Simulation summary

HISS predicts that a Si dangling bond (backed by three Si) near the interface of SiO2 on Si(001) (model 3) (0.8 Å into the Si from interface 2, total charge 0, reaction: Si• + HCl → Si-Cl + H) (remark: one path at one site in one model; may include a change elsewhere in the stack; not checked against measurements) has a reaction energy ΔE_r with non-interacting reactants and non-interacting products of 1.15 eV.
LC-ωPBE-D3(BJ)/SMD//B3LYP-D4 predicts that the aqueous cleavage of the Si-H bond of Si(OSiH3)(SiH3)2-H (a cluster model of silicon's native oxide) by water (helped by H3PO4) (3 further explicit waters, etchant at 1 mol/L, associative path) (remark: this method missed its lab check; in ωB97M-V/SMD it lies below a neighboring minimum, so is no barrier from that side) has a free energy at 25 °C of the second activated complex (2 hydrogen transfers) relative to the sum of the individual reactant free energies of 82.9 kJ/mol.